Calculations on a peroxide O-O dimer (self-trapped holes, defect charge +2) in amorphous In-Zn-O (1:1 In:Zn) (charge +2, as a peroxide ion, with O bonded to Zn at 1.99 Å, Zn at 1.99 Å, Zn at 2.46 Å, and O bonded to Zn at 1.96 Å, In at 2.33 Å) with r2SCAN (remark: a learned potential made the glass; the holes would rather be in the valence band) yield a O-O bond length of 1.496 Å, a highest harmonic wavenumber of the defect's atoms, with the host held of 838 cm-1 and a mean Bader charge of that O of -0.71 e.
Calculations on an O atom (bonded to 1 In, 1 Ga and 2 Zn; 2.68 Å from the defect) at an O vacancy holding one H (charge -1; as H on metal; the missing O was bonded to 1 In and 2 Zn; nearest metals Zn at 1.9 Å, In at 2.2 Å, Zn at 2.4 Å, Ga at 3.0 Å and Zn at 3.5 Å) in amorphous InGaZnO4 with r2SCAN (remark: not checked against measurements; a learned potential made the glass; metals trap two of the electrons, and in HSE06 such forms are almost never as stable as charge +1; without the cell's charged background, about 0.2 eV higher per unit of positive charge; with the core hole its sign may differ) yield an initial-state O 1s binding-energy shift (relative to its element's mean in the defect-free film) of 0.33 eV and an initial-state O 1s binding-energy shift (relative to the same atom without the defect) of 0.11 eV.
With ωB97M-V//r²SCAN+rVV10, we obtain for the reaction PhCOOH → C7H5O2* + H* (by O-H scission; PhCOOH = benzoic acid) on amorphous Al2O3 surface with an OH density of 7.2 nm⁻² (in-plane cell area 1.11 nm²) (remark: r2SCAN+rVV10 missed its lab check on barriers; includes a surface proton's move; one patch of a glass that a learned potential made; other bonds change too; the slab has a lower form) an activation barrier (from the adsorbed state) of 0.32 eV.
With r²SCAN+rVV10//rev-vdW-DF2, we obtain for SiN on Al/Ir-terminated IrAl(110) (remark: the same calculation in rev-vdW-DF2 missed its lab check) a formation energy (against NH3(g), SiH4(g) and H2(g)) of -0.06 eV.
Calculations on the reaction [C6H13S]* + HfCp(NMe2)3 → NMe2* + [C6H13S]Hf(C5H5)(NMe2)2 (HfCp(NMe2)3 = (cyclopentadienyl)tris(dimethylamido)hafnium) at a full inhibitor layer of hexanethiol (bound by HexSH → C6H13S* + ½ H2; 6.1 per nm²), less one molecule per cell, on bare W(110) (1.48 nm² cell) with optB88-vdW//r²SCAN+rVV10 (remark: not checked against measurements; from a constrained structure, not a true saddle; the reference layer relaxed to a lower form) yield a transition-state energy (relative to the separated reactants) of 6.73 eV and an activation barrier (from the adsorbed state) of 7.77 eV.
With r2SCAN, we obtain for Cu replacing Si (Cu_{Si}) in Ti3SiC2 (space group P6_3/mmc) (remark: not checked against measurements) a solution energy (against bulk Cu and bulk Si) of 1.13 eV.
With ωB97M-V//ωB97X-D3(BJ), we obtain for gaseous TaHCl2⁺ (cation of: dichlorohydridotantalum) a ground-state spin multiplicity of 2.
Calculations on Pd on C's site in C (space group Fd-3m) (in the growth that favours it most, with chemical potentials relative to the elements of 0 eV for Pd and 0.12 eV for C) with r²SCAN with HSE06 band edges (remark: not converged with the cell's size; an unsure finite-size correction; not checked against measurements) yield a formation energy with Fermi level at valence band top (charge +2) of 8.61 eV.